1. Ba1 La1 N2 O3 Si1 Y1 (Fmmm): hybrid DFT (HSE06) calculated band gap 2.78 eV
2. Cu3Be2B3Te8 (P-4), interstitial H: the study of a defect in HSE06 (with r²SCAN+rVV10's lattice and size correction) donor level below the CBM (HSE06) 1.76 eV, formation energy of interstitial H⁺ at the valence band maximum (HSE06, relative to H2 gas) 1.90 eV
3. (120)-oriented Be4 Hg1 Te5 surface (I-4): r²SCAN+rVV10 surface energy 0.48 J/m^2
4. As31 Au1 Ge8 Si8 Zn16 (P1): r²SCANh ΔEf -0.23 eV per atom
5. CuPt-ordered In0.5Ga0.5As (R3m): hybrid DFT (HSE06) calculated Eg^dir 0.49 eV, calculated band gap in the presence of spin-orbit coupling 0.36 eV; vs lab value: In0.5Ga0.5As (alloy, F-43m): band gap 0.72 eV (polycrystal, 300 K, direct, n = 5e16 to 2.5e18 cm-3, photoconductivity), band gap 0.75 eV
6. C2 Ta2 Zr1 (Immm): DFT (r2SCAN) calculated band gap 0.00 eV
7. C2 Ga1 V3 (P6_3/mmc): DFT (r2SCAN) bulk modulus B 216 GPa
8. NdB3C3 (Pm-3n): DFT (r2SCAN) (remark: 4f moments left out) magnetic moment per atom 0.00 μ_B/atom
9. Co3Be2Si (P-3m1), (11-20) surface, no spin: DFT (r2SCAN) work function φ 4.98 eV
10. As7 Cr8 O48 Pa1 Sn7 Ti1 (C2): r²SCAN+U ΔEf -2.02 eV per atom
11. Ca1 Ge1 Na2 O4 (I-4): hybrid DFT (HSE06) calculated band gap 4.89 eV
12. As1 O5 V1 (P4/n): DFT (r2SCAN) calculated band gap 2.39 eV